1. SrPdF6 (space group Fm-3m): mBEEF (remark: doubtful) mean electron effective mass 1.88 m_e
2. CdPb4Te3Se2 (space group C2/m, #12): mBJ mean electron effective mass 0.21 m_e
3. RhCaO6Cl (space group P312, #149): r2SCAN (remark: doubtful: two programs disagree under PBEsol) mean electron effective mass 2.65 m_e
4. SnSi5C6 (space group P1): r2SCAN mean electron effective mass 0.32 m_e
5. ordered Sc0.25Ga0.25Al0.5N (space group Cmmm, #65): TM mean electron effective mass 0.52 m_e
6. GaAlAgKS4 (space group I-4, #82): LDA mean electron effective mass 0.23 m_e
7. RuRb2O2Cl4 (space group I4/mmm, #139): PBEsol (remark: doubtful) mean electron effective mass 9.20 m_e
8. HgZnSSe (space group P63mc): r2SCAN mean electron effective mass 0.07 m_e